Computed values

ZnPbPSb (Pmm2) by PET-OMat-S (machine-learned potential) -> V/N 29.2 A^3/atom
TiSi2C3 (I-4m2), -2% biaxial strain in the (001) plane by PBE -> V/N 11.1 A^3/atom
hafnia (HfO2) (I4/m) by r2SCAN (remark: doubtful: it includes the strain energy of another functional's geometry) -> formation energy -3.65 eV per atom [experiment: HfO2 (monoclinic, P21/c): formation enthalpy = -1113 kJ/mol (298 K)]
iron(III) tantalate (FeTaO4) (F222) by PBE -> V/N 12.6 A^3/atom
Th3P4-type hafnium(IV) nitride, +2% biaxial strain in the (111) plane by PET-MAD-S 1.6 (machine-learned potential) -> total energy per atom referenced to zero strain 6.344 meV atom⁻¹, average in-plane normal stress (+ tensile, − compressive) 4.138 GPa
Mg2LaTaO6 (C2/m) by HSE06@PBE -> calculated min. direct gap 4.922 eV
ZrTaWN3 (P3m1), at 5 GPa by r2SCAN -> a 3.123 Å, lattice parameter c 7.639 Å, volumetric mass density 12.82 g cm⁻³, nearest-neighbor distance averaged over all atoms 2.180 Å, minimum first-shell coordination distance d_min of W 2.146 Å, longest center-to-vertex distance in the W coordination polyhedron 2.217 Å
WMoN2 (P3m1), +1.5% biaxial strain in the (10-10) plane by PET-OMAD-S (machine-learned potential) -> V/N 11.6 A^3/atom
TiSiC2 (P-4m2) by MACE-MPA-0 (machine-learned potential) -> B0 159 GPa
Sc2Si3N4O3 (P-421m) by AM05 -> direction-averaged hole mass mh (harmonic mean) 1.886 m_e
BiNbTe4 (P21/m) by r2SCAN -> V/N 31.4 A^3/atom
SnGeSi2O8 (P2/m) by PBEsol -> a 4.396 Å, lattice constant b 2.874 Å, lattice parameter c 8.845 Å, volumetric mass density 5.580 g cm⁻³, nearest-neighbor distance averaged over all atoms 1.829 Å, conventional unit cell angle β 90.83 deg
InAu3S2 (Pmma) by PBEsol+D3(BJ) -> calculated Eg 0.00 eV
Ru4Sn3Si (R3) by PBEsol (remark: doubtful: it includes the strain energy of another functional's geometry) -> formation energy -0.15 eV per atom
W2MoGeSi5 (Fmm2), +2.4% biaxial strain in the (001) plane by LDA -> V/N 13.9 A^3/atom
YInAlN3 (Amm2) by PBEsol -> calculated Eg 0.00 eV